Li₈GeO₆ in P6₃cm, No. 185; DFT-HSE06; calculated smallest direct gap: 5.50 eV
calcite-type GaBO₃; harmonic phonons in HSE06 (as a correction to r²SCAN's); average phonon frequency (HSE06): 565 1/cm; ZPE (HSE06): 105.1 meV per atom; HSE06-calculated lowest vibrational frequency among modes that double the unit cell (negative for an unstable mode): 143 1/cm; upper limit of the HSE06 phonon spectrum: 1439 1/cm